Simulation summary

Al2Co2Si (space group P-3m1) by vdW-DF3-opt2 => density of states within about 0.2 eV of the Fermi level 0.602 states/eV per atom
Cu2Te2Se (space group R-3m) by HSE => volume 22.1 Å³/atom
lead monoxide (space group Pnma), (100) biaxial strain, ε = -3% by rVV10 => energy relative to the unstrained cell 7.157 meV/atom, mean in-plane stress, positive in tension -2.098 GPa
Y2NBi (space group P4/nmm), (110) biaxial strain, ε = +2% by r²SCAN => lattice constant a 4.582 Å, lattice constant c 9.244 Å, density 6.862 g/cm³, mean distance to the nearest neighbour 2.507 Å, shortest distance from Bi to its first shell of neighbours 3.200 Å, longest distance from Bi to its first shell of neighbours 3.950 Å
Si2Ge3C (space group Imm2), under +2.25% shear between [010] and [100] by PBEsol+SOC => computed band gap 0.00 eV
WVTi2 (space group Fm-3m) by PET-OMat-S (machine-learned potential) => shear modulus (Hill average) 23.18 GPa, Young's modulus (Hill average) 65.87 GPa, elastic constant C11 165.7 GPa, elastic constant C12 125.0 GPa, elastic constant C44 25.27 GPa, Poisson's ratio (Hill average) 0.421
AlGa2B2P5 (space group R3m) by HSE => computed band gap 1.38 eV
InCdTlI5Br (space group P1) by GGA-PBEsol => volume 39.2 Å³/atom
Zn3PdIr2 (space group Cmmm) by HSE => lowest optical phonon at the zone centre (negative if imaginary) 55.02 cm⁻¹
Zr2CO (space group R-3m) by LDA => density of states within about 0.2 eV of the Fermi level 0.293 states/eV per atom, mean Fermi velocity 7.117 10⁵ m/s
Sn3ZrS8 (space group R-3m) by rVV10 => shear modulus (Hill average) 18.27 GPa, Young's modulus (Hill average) 46.69 GPa, elastic constant C11 106.5 GPa, elastic constant C12 31.17 GPa, elastic constant C13 14.89 GPa
VMg5O6 (space group C2/m) by HSE => mean electron effective mass 0.36 m_e